Q: What does r2SCAN+U give for Rb2ScNp3O12 (C2/m, monoclinic)?
A: The electrons per atom (filled shells, Rb 4p) is 6.0, the band centre from the valence band top (filled shells, Rb 4p) is -9.52 eV, the electrons per atom (filled shells, Sc 3d) is 1.1, the band centre from the valence band top (filled shells, Sc 3d) is -3.00 eV, the electrons per atom (filled shells, Np 6d) is 1.7 and the band centre from the valence band top (filled shells, Np 6d) is -3.27 eV.